First-principles data

As2Sb2Se3Te3, two-dimensional crystal by DFT-PBEsol → mean nearest-neighbor separation 2.746 Å, thickness between the outermost atoms 7.032 Å, lattice parameter along the a axis 3.976 Å, lattice parameter b 6.913 Å, mean distance d_avg of the 6 nearest atoms from the As site 2.821 Å